The (10-10) surface of wurtzite CdSe [P63mc] (3.7 Å film) was studied in PET-OMat-S (machine-learned potential), where its surface energy per unit area equals 0.2 J/m².
Within PBE+rVV10L, beta-molybdenum digermanide(001) [I4/mmm, no. 139] (8.2 Å thick) (remark: doubtful: it includes the strain energy of another functional's geometry) is found to have a surface energy per unit area of 1.7 J/m².
Within PBEsol, the (001) surface of zinc sulphide (ZnS) [P4_2/mnm, no. 136] (11.4 Å thick) is found to have a surface energy per unit area of 0.5 J/m².
Zr2TiN3(10-10) [P-3m1, no. 164] (10.9 Å thick) was studied in PBE (remark: doubtful: it includes the strain energy of another functional's geometry), where its surface energy per unit area equals 2.7 J/m².